First-principles data

Compound; Symmetry; Method; Density of states within about 0.2 eV of the Fermi energy [states/eV per atom]; Average Fermi velocity [10⁵ m/s]
HfVN2; P-6m2, no. 187; r²SCAN; 0.493; 2.955